ScInAlGaO6 [No. 146]
functional: vdW-DF-cx
remark: doubtful
hole effective mass mh* harmonically averaged over directions: 1.610 m₀

KRbAgAlF6 [No. 216]
functional: DFT-PBEsol
remark: doubtful
hole effective mass mh* harmonically averaged over directions: 5.452 m₀